Calculated properties

formula; case; functional; remark; atoms-in-molecules (Bader) charge on the reacting hafnium in the activated complex [e]; atoms-in-molecules (Bader) charge on the reacting oxygen in the activated complex [e]; atoms-in-molecules (Bader) charge on the reacting zinc in the activated complex [e]; atoms-in-molecules (Bader) charge on the reacting carbon in the activated complex [e]
bare HfO2(-111) (monoclinic); reaction ZnEt2 → ZnEt* + Et* (dissociative adsorption), in-plane supercell area of 1.31 nm²; r²SCAN+rVV10; charges from the smooth valence density; 2.60; -1.26; 0.97; -0.42